DFT-LDA gives Co1 Rh1 V2 in P4/mmm (using the V₂RhPt cell parameters) a computed band gap of 0.0 eV.
DFT-LDA gives C₅H₁₀N₂O₅ in C2/c (1 GPa) a computed band gap of 4.5 eV.
HSE gives Ag2 Bi1 In1 Sn1 in C2/m a computed band gap of 0.0 eV.
MGGAC predicts that orthorhombic PbO has a computed band gap of 2.6 eV. In the lab, it shows a band gap of 2.8 eV (massicot).
SCAN0 predicts that Cs2 La1 O4 Y1 in P2/m has a computed band gap of 4.6 eV.
vdW-DF-cx predicts that As1 Au2 P1 S8 in P4̄ has a computed band gap of 0.5 eV.
r²SCAN gives As2 Cd1 in I4₁22 a computed band gap of 0.6 eV. Experiment gives it a band gap of 1.0 eV (approximate value, crystalline).
HSE gives Ag1 Ga5 In1 in P4/mmm (biaxially strained by +1.2% in the (110) plane) a computed band gap of 0.0 eV.
GGA-PBEsol predicts that Ag8 F6 S1 in R3̄ (remark: doubtful: the gap is so narrow that the bands may be crossed or inverted) has a computed band gap of 0.0 eV.
HSE predicts that PdTeO3 in P21/m (+1% biaxial strain in the (001) plane) has a computed band gap of 2.1 eV.
HSE06+D3(BJ) predicts that As2 Se3 in Pnma has a computed band gap of 1.3 eV. In the lab, As2 Se3 (amorphous) shows an optical gap of 1.8 eV (300 K, optical absorption).
LDA+U gives Mn1 Na2 O4 Rb1 in I4̄ a computed band gap of 1.6 eV.
DFT-LDA predicts that Ag3Sn in P63/mmc (-1.6% biaxial strain in the (10-10) plane) has a computed band gap of 0.0 eV. In the lab, unstrained Ag3Sn (Pmmn) shows a band gap of 0 eV (a metal, no gap).
PBEsol+DMFT gives Ba2NiAl in R3m a computed band gap of 0.0 eV.
HSE predicts that Cd1 In4 S1 Sb4 in R3m has a computed band gap of 0.2 eV.
HSE predicts that Au2 B2 Sr1 in Fddd has a computed band gap of 0.0 eV.